Calculated properties

[rev-vdW-DF2] BVO4 in Cmmm (remark: without LO-TO splitting): highest phonon wavenumber at q = 0 (without LO–TO splitting) = 902 cm^-1
[rigid-ion Morse (force field)] BaSr2Ti3O9 in P4/mmm, biaxially strained by +0.8% in the (001) plane: strain energy per atom = 1.167 meV/atom, mean in-plane stress (negative in compression) = 1.870 GPa